Calculated properties

Formula	System	Theory	Force pulling the SiF back (at 58.77 fs) [eV/Å]	Force pulling the SiF back (at 71.03 fs) [eV/Å]	Force pulling the SiF back (at 84.41 fs) [eV/Å]
initially bare α-quartz SiO2(0001), closed by siloxane bridges, then modified (added HF: 0.7 per nm²)	recoil ejection of SiF from the surface, kick along the outward normal to the group SiF as a whole, which has 3 Si-O bonds to the surface and whose Si lies 1.52 Å below the highest atom, 1.44 nm² cell at 0 K, one trajectory after a recoil of 23.94 eV	r²SCAN molecular dynamics	1.14	0.63	0.29